At the r²SCAN+rVV10 level, the initially bare (100) surface of NbN after replacing 1.3 N per nm² with 3 F each (surface area of 0.78 nm² per cell) (remark: from a provisional projection) shows a bond-averaged F-Nb ICOHP for added F atoms with Nb coordination number 1 of -6.17 eV and a mean F-Nb bond order (ICOBI) for added F bonded to 1 Nb of 0.75.